DFT results

| compound | space group | system | method | result |
|---|---|---|---|---|
| okayamalite (Ca$_2$B$_2$SiO$_7$) | - | +2% uniaxial strain along [100], other dimensions held | r2SCAN meta-GGA | E(ε) − E(0) 3.457 meV/atom; σ (uniaxial, tension positive) 5.965 GPa |
| YGaSnSi | P4/mmm, no. 123 | +3% biaxial strain in the (110) plane, other dimensions held | MACE-MPA-0 (machine-learned potential) | E(ε) − E(0) 14.79 meV/atom; mean in-plane stress σ$_∥$ (positive = tensile) 3.449 GPa |
| Ni4AgSe8 | F-43m | +2.4% uniaxial strain along [111] | PET-OMAD-S (machine-learned potential) | E(ε) − E(0) 2.088 meV/atom; σ (uniaxial, tension positive) 1.439 GPa |
| B2 W$_{0.5}$Mo$_{0.5}$ | Pm$\bar{3}$m, no. 221 | -1% biaxial strain in the (001) plane | EAM (force field) | E(ε) − E(0) 5.324 meV/atom; mean in-plane stress σ$_∥$ (positive = tensile) -5.377 GPa |